monoclinic Au2Al (space group P2_1/m) by HSE06 hybrid DFT → density of states within about 0.2 eV of the Fermi level 0.183 states/eV per atom